Task: estimate the r2SCAN meta-GGA result for interstitial B in α-quartz SiO2 (P3221) (charge +3, atom: O with 1 B at 1.51 Å and 2 Si at 1.74 to 1.77 Å, 1.5 Å from the defect).
Answer: ground-state Bader charge of O -1.62 e and defect-induced change in the Bader charge on oxygen 0.00 e

Task: estimate the optB88-vdW//r2SCAN+rVV10 result for the reaction [C4H11O3Si]* + Mo(CO)6 → [C4H11O3Si]Mo(CO)5* + CO at a full inhibitor layer of butyltrihydroxysilane (bound by Si(nBu)(OH)3 + NH2* → SiC4H11O3* + NH3; 3.4 per nm²) on a-Si₃N₄ with 4.3 NH₂/nm² and 4.3 NH/nm² (surface cell area 1.16 nm²) (remark: not checked against measurements; its edge-sharing tetrahedra may be unusually reactive; one patch of a glass that a learned potential made; the separated products may be too high; the slab has a lower form).
Answer: E(separated products) − E(separated reactants) 1.10 eV

Q: What does PBEsol ΔSCF on r2SCAN+rVV10 geometries give for a surface W atom (bonded to 10 W, and to F of the adsorbate; level with the adsorbate-free surface's top heavy atom; one of 4 alike) beside reacted NF3 (split into N (on W) and 3 × F (on W)) on bare W(110) (coverage 0.88 per nm²) (remark: its lab check passed, but had no case like this; other products may be lower)?
A: The binding energy of the W 4f7/2 photoemission line (zero at the Fermi level, calibrated using one measured line) is 31.39 eV and the ΔBE(W 4f7/2) vs. the substrate peak is 0.00 eV.

Task: estimate the r2SCAN meta-GGA result for silver on the carbon site in W₂C (tungsten hemicarbide) (P3̄1m) (lowest-energy inequivalent site).
Answer: q_Bader(Ag) -0.36 e, magnetic moment on the Ag atom 0.0 Bohr magnetons, defect relaxation volume 12.3 Å3, minimum Ag-W distance 2.49 Å and minimum Ag-C distance 2.51 Å

Q: What does transition-state theory on optB88-vdW//r2SCAN+rVV10 give for methanesulfonic acid adsorbed on pristine Mo(110) (surface cell area 1.12 nm²) (remark: not checked against measurements; a lower, reacted state exists)?
A: The activation energy for molecular desorption from the Arrhenius equation at 250 °C is 1.01 eV, the log10 of the rate constant for non-dissociative desorption in s⁻¹ at 150 °C is 5.2, the log10 of the rate constant for non-dissociative desorption in s⁻¹ at 250 °C is 7.5, the log10 of the rate constant for non-dissociative desorption in s⁻¹ at 350 °C is 9.1 and the log10 of the rate constant for non-dissociative desorption in s⁻¹ at 450 °C is 10.2.

Task: estimate the DD-r2SCAN result for Cu on Si's site in 3C-SiC (F-43m) (in its lowest form at each charge) (remark: the spin is unsure; not checked against measurements).
Answer: relaxation volume in charge state -1 with the Fermi level at the valence band maximum 3.8 Å3, relaxation volume in charge state -1 with the Fermi level at the conduction band minimum 4.1 Å3, linear strain dependence of the formation energy under in-plane biaxial tension on (001), defect charge -1, Fermi level pinned at the valence band edge -75 meV/%, minimum ∂E_form/∂ε over orientations, uniaxial tension along [110] with lateral relaxation, charge state -1, Fermi level at Ev -64 meV/% and max ∂E_form/∂ε for [110] uniaxial stress, tension positive, maximum taken over orientations, charge state q = -1, εF = VBM -16 meV/%

Task: estimate the r2SCAN meta-GGA result for an O atom (bonded to 1 Ga and 3 Zn at 1.84 to 2.03 Å) in amorphous InGaZnO4 of low density (5.24 g/cm³) (defect-free, quenched sample 5) (remark: such values missed their lab check; a learned potential made the glass).
Answer: ¹⁷O quadrupolar coupling constant C_Q 2.31 MHz and asymmetry parameter of the nuclear quadrupole interaction 0.58

Q: What does CCSD(T)//PBE0-D3(BJ) give for the gas-phase reaction NbMe5 + H2O → NbMe4(OH) + CH4 (remark: not checked against measurements)?
A: The ΔH_rxn at 298 K is -160.4 kJ/mol.

Q: What does r2SCAN+rVV10 give for one Rh atom on free-standing pristine monolayer h-BN, at 6% biaxial tension (where it lands) (remark: this method missed its lab check)?
A: The magnitude of z relative to the sheet midplane is 1.85 Å.

Task: estimate the ωB97X-D3(BJ) result for the transition state of the gas-phase reaction Ru(cyclo[CHCHCHCHN])(EtCp) + Si(OH)4 → Ru(cyclo[CHCHCHCHN])(OSi(OH)3) + EtCpH (singlet path; second reactant: a molecular model of a silanol, in a model with no Si-H; surface modeled: silica; EtCpH: 1-ethylcyclopentadiene).
Answer: length of the developing hydrogen–carbon bond 1.32 Å and Mayer bond order between the bond-forming H and C atoms 0.57

Q: What does r2SCAN+rVV10//rev-vdW-DF2 give for the reaction Mo((CH3)3CN)2(N(CH3)2)2(NH3)* → Mo((CH3)3CN)2(N(CH3)2)2* + NH3* on Mo/N-terminated β-Mo2N(001) (remark: this method puts whole depositions too far uphill; the program warned about an electronic state)?
A: The surface reaction energy ΔE, each adsorbate in its own cell is -0.84 eV.

Task: estimate the transition-state theory on r2SCAN+rVV10 (no better than guessing on published processes) result for the initial uptake of bis(ethylcyclopentadienyl)ruthenium after the inhibitor benzotriazole (100 Pa; a layer with a one-molecule gap in each cell wherever it stays) on bare Cu(111) surface versus a methylated amorphous SiO₂ surface used to model SiOCH, with 2.8 Si-CH₃ and 1.4 OH per nm² (precursor supplied at 10 Pa) (remark: this method missed its lab check on sticking probabilities; first steps on ideal surfaces, not a film's selectivity; one patch of a glass that a learned potential made; the slab may have a lower form; this approach missed its lab check on selectivity; uptake on Cu(111) may be too high; uptake on SiOCH may be too high).
Answer: log10 of the Cu(111)/SiOCH uptake rate ratio at 250 °C -4.0 and log10 of the Cu(111)/SiOCH uptake rate ratio at 350 °C -4.1

Task: estimate the PBE0-D3(BJ)//ωB97X-D3(BJ) result for the gas-phase reaction Ru(tmm)(CO)2 + Si(OH)(CH3)(OSiH3)2 → RuH(OSi(CH3)(OSiH3)2)(tmm)(CO)2 (second reactant: a molecular model of a silanol beside a methyl; surface modeled: a low-k organosilicate; tmm: trimethylenemethane) (remark: not checked against measurements).
Answer: enthalpy of activation at 298 K (triplet pathway, from separated reactants) 216.5 kJ/mol

Q: What does optB86b-vdW on r2SCAN geometries give for Co migration by the interstitial mechanism in MoC (P-6m2) (remark: not checked against measurements)?
A: The migration barrier within the (001) plane is 2.01 eV, the Em (3D), upper bound is 4.16 eV and the dissolution energy of Co at the rate-limiting saddle point (reference: bulk cobalt) is 7.09 eV.

Q: What does optB88-vdW//rev-vdW-DF2 give for CO adsorbed on Al/Ni-terminated NiAl(110) precovered with 5.3 Al(CH3) per nm² (0.94 nm² cell) (remark: the same calculation in rev-vdW-DF2 missed its lab check on clean surfaces)?
A: The energy of adsorption (negative = exothermic) is -1.29 eV and the ΔΔE_ads vs. clean surface (positive = weaker binding) is -0.06 eV.

Q: What does HISS give for interstitial molecular N₂ in amorphous In-Ga-Zn-O with In:Ga:Zn of 1:4:1 (at the edge of a void, where it stays intact as N₂ at net charge 0, neither N attached to a metal, electron chemical potential at the CBM, N₂ gas reservoir) (remark: a learned potential made the glass; not checked against measurements; without dispersion; one site in one model)?
A: The formation energy in charge state 0 is 1.60 eV.